{"formula": "chalcopyrite cadmium germanium arsenide(100) slab", "xc": "r2SCAN+rVV10", "surface energy [J/m²]": 0.80}